Calculated properties

| Formula | Symmetry | Case | Method | Remark | Result |
|---|---|---|---|---|---|
| BaAl₂ZrO₆ | #123 | - | rigid-ion Morse (force field) | without LO-TO splitting | highest zone-center phonon frequency 883 cm⁻¹ |
| MnPtAgPb | #129 | - | SevenNet-0 (machine-learned potential) | - | volume 18.9 Å³ per atom |
| Nb | #225 | - | revPBE | - | density of states within about 0.2 eV of the Fermi level 1.531 states/eV per atom; mean Fermi velocity 4.860 10⁵ m/s |
| CoAl | #221 | with the lattice vectors of IrAl | DFT-r2SCAN | doubtful | spin polarisation near the Fermi level 21.21 % |